{"compound": "L12 AuCu3", "space_group": "Pm-3m", "system": "titanium substituting for gold (Ti_Au), 1/8 substitution", "method": "r²SCAN+D3(BJ)", "density of electronic states g(E) within roughly 0.4 eV on either side of the Fermi level [states/eV per atom]": 0.352}
{"compound": "SnGe5Si2", "space_group": "P3m1", "system": "arsenic substituting for silicon (As_Si) (site 3 of 4), As doping level: 25%", "method": "HSE03", "density of electronic states g(E) within roughly 0.4 eV on either side of the Fermi level [states/eV per atom]": 0.142}